A carbon divacancy in 4H-silicon carbide (on a hexagonal C lattice site and a quasi-cubic C lattice site, respectively, total spin moment 1 μB in the +3 charge state and 0 μB in the +2 charge state) was studied in DD-r2SCAN (remark: the pair isn't bound at some charges; such values missed their lab check), where its relaxation energy (charge +3, from the geometry of charge +2) equals 0.65 eV and its relaxation energy (charge +2, from the geometry of charge +3) equals 0.64 eV.